Calculated properties

orthorhombic Ag2GeTe2S (space group Cmc21, No. 36)
functional: r²SCAN
density: 5.699 g/cm³
mean distance to the nearest neighbour: 2.471 Å
lattice constant a: 13.21 Å
lattice constant b: 7.403 Å
lattice constant c: 6.861 Å
mean distance from S to its nearest neighbour: 2.317 Å

cubic beryllium mercury sulfide (BeHg3S4) (space group P-43m, No. 215)
functional: HSE12
theoretical band gap: 1.7 eV